## NbV3Mn6 (P4/mmm), (100) surface
r²SCAN results
E_surf: 2.04 J/m^2

## MgCd3S4 (I-42m), (001) surface
r²SCAN results
E_surf: 0.66 J/m^2